Calculated properties

LiNbCoAl (F-43m), Ti substituting for Nb, 1 in 16; DFT (r2SCAN); calculated largest gap near E_F: 0.691 eV; calculated E_LUMO − E_HOMO: 0.000 eV